B2 Cr1 Ir2 Ti1 (P-62m) by r2SCAN → abs(CQ) for Cr 7.35 MHz, Cr NQR frequency ν_NQR (highest line) 3.68 MHz
Sc1 Ti1 Zr1 (Cmcm) by r2SCAN → average volume of scandium atoms by Bader partitioning 16.3 Å^3, average volume of zirconium atoms by Bader partitioning 26.1 Å^3, average volume of titanium atoms by Bader partitioning 23.3 Å^3